DFT results

compound, space group, system, functional, remark, result
GaSb, -, Mg_Ga defect, HSE06 + a hydrogenic model with r2SCAN's band mass, "an unsure finite-size correction; spin-orbit coupling matters here, and is left out; not checked against measurements", transition level above valence band (0/-1) 0.02 eV; transition level below conduction band (0/-1) 0.86 eV
reaction SiF(NH2)3(g) → SiF(NH2)2(g) + NH2(g), -, -, PBE0-D3(BJ)//ωB97X-D3(BJ), not checked against measurements, bond dissociation energy at 0 K 4.69 eV
CuInP2S6-structured CuInP2S6 in the monolayer limit, -, "at -2% biaxial strain, in a form with the mobile ion in the middle plane, moved towards the other metal, on the polar form's lattice", r2SCAN meta-GGA, not checked against measurements, energy relative to the polar form 230.27 meV per 10-atom cell
NH2 adsorbed on Al-terminated γ-TiAl(110), -, 1.37 nm² cell, optB88-vdW//rev-vdW-DF2, "not checked against measurements; the surface itself rearranges; at best metastable in rev-vdW-DF2; lies above a mixture of thinner and denser layers in rev-vdW-DF2; may be far too high, as forms that rebuild the surface were set aside", "mean formation energy per adsorbate (14.6 per nm², against NH3(g) and H2(g)) -0.49 eV"
gas-phase reaction BH2(vinyl) → BH + C2H4, -, -, transition-state theory on ωB97M(2)//PBE0-D3(BJ), not checked against measurements; the saddle lies below the separated products, log10 of the high-pressure rate constant in s⁻¹ (200 °C) -25.3; log10 of the high-pressure rate constant in s⁻¹ (300 °C) -18.0; log10 of the high-pressure rate constant in s⁻¹ (400 °C) -12.9
"amorphous Si2N2O with 1.7 NH2, 3.4 OH and 3.4 NH per nm²", -, "reaction NH2* + H2O2 → OOH* + NH3 (surface group's replacement), 1.18 nm² cell", transition-state theory on HSE06-D3(BJ)//r2SCAN+rVV10, not checked against measurements; its edge-sharing tetrahedra may be unusually reactive; one patch of a glass that a learned potential made, "log10 of the rate constant of crossing the barrier in s⁻¹ (from the adsorbed state, 300 °C) 3.9; log10 of the rate constant of crossing the barrier in s⁻¹ (from the adsorbed state, 400 °C) 4.9"
InGaZnO4, P2/m, "(Zn_Ga–Li_Zn) defect complex, with its cations ordered, in its lowest form at each charge", HSEsol, the supercell may bias an open shell's anisotropy; not checked against measurements, "lowest principal value of the elastic dipole (positive if it expands the crystal) (charge +1, Fermi level at the valence band top) 1.9 eV; middle principal value of the elastic dipole (positive if it expands the crystal) (charge +1, Fermi level at the valence band top) 2.8 eV; highest principal value of the elastic dipole (positive if it expands the crystal) (charge +1, Fermi level at the valence band top) 4.8 eV"
wurtzite ZnO doped with 66.7% Mg on the cation sites, -, "(0001) film at -2% biaxial strain, one quasi-random Mg32Zn16O48 cell", r2SCAN+rVV10, -, mean Bader charge of Mg 1.73 e; mean Bader charge of Zn 1.26 e; mean Bader charge of O -1.57 e
gas-phase ion-pair formation e⁻ + Hf(OtBu)3 → Hf(OtBu)2⁺ + OtBu⁻ + e⁻, -, -, PBE0-D3(BJ)//ωB97X-D3(BJ), not checked against measurements, thermochemical threshold energy at 0 K 9.01 eV
gas-phase dissociation Ru(PMe3) → Ru + PMe3, -, -, PBE0-D3(BJ)//ωB97X-D3(BJ), not checked against measurements; an atom's spin-orbit lowering may be too small, bond dissociation energy at 0 K 1.47 eV
gas-phase reaction P(NiPr2)3 → PH(NiPr2)2 + iPrN=CMe2, -, -, ωB97M(2)//PBE0-D3(BJ), not checked against measurements, reaction enthalpy at 298 K 58.9 kJ/mol
α-Sb2Te3, -, Ta_Sb defect, DD-RSH-CAM, a charge may not be stable; a further charge may be stable; this method missed its lab check, highest stable charge 2 e
gas-phase dissociative ionization e⁻ + AsPhCl2 → AsPhCl⁺ + Cl + 2 e⁻, -, -, ωB97M-V//ωB97X-D3(BJ), not checked against measurements, thermochemical threshold energy at 0 K 10.74 eV
wurtzite-type Al0.67Sc0.33N containing O at 12.5% of anion sites and charge-balancing cation vacancies at 4.17% of cation sites, -, "stress-free, one quasi-random Al30Sc16N42O6 cell, uniform polarization reversal through the layered hexagonal structure", DFT-LDA, -, spontaneous polarization (half the charge switched along c) 99.2 μC/cm²
Ni2Si, Pnma, "Ni randomly substituted for Si, 3.1 per 100 lattice sites, or 9% of the Si sites", DFT (PBEsol), -, "root-mean-square displacement of the atoms from their lattice sites 0.09 Å; largest principal strain against the perfect crystal at equal volume (in any cell, uncertain by up to 2 points) 0.8 %"
gas-phase reaction Si(NMe2)3(OtBu) → Si(NMe2)3(OH) + Me2C=CH2, -, -, r2SCAN-D4//PBE0-D3(BJ), not checked against measurements, activation enthalpy at 298 K (one step) 213.4 kJ/mol